Simulation summary

| compound | functional | formation energy relative to the atom in crystalline Si [eV] | migration barrier [eV] |
|---|---|---|---|
| Si migration along the Si⁰–Si²⁺–O path at the Si(001)/SiO2 interface (model A, entry 8, Si–Si = 2.39 Å, ∠Si–O–Si = 136°) | PET-MAD (a learned potential) | 3.25 | 0.759 |